First-principles data

rev-vdW-DF2//r2SCAN+rVV10 gives the reaction Br(g) → Br(surface) on Br-covered Si(100) at 1.7 Br atoms/nm², starting from the clean p(2×2) buckled-dimer surface (1.18 nm^2 surface supercell) (remark: r2SCAN+rVV10 missed its lab check on metals) a mean ΔE_rxn from zero up to this coverage of -3.49 eV.